H5As2PO10 (P-1, No. 2) by rev-vdW-DF2 → E_mix (ref. H5As3O10 and H5P3O10, both P-1) 45.06 meV/atom